Computed values

We ran HSE06 ΔSCF on r²SCAN+rVV10 geometries on a Cl atom (bonded to B) of intact adsorbed BCl3 on AlN(10-10) with 1 ML of NH2 on Al and 1 ML of H on N (1 ML = one per top-layer atom of that element) (at a coverage of 1.08/nm²) (remark: not checked against measurements) and found that its chemical shift ΔEb of the chlorine 2p3/2 binding energy relative to chlorine bonded to boron in BCl3 vapour is -3.64 eV.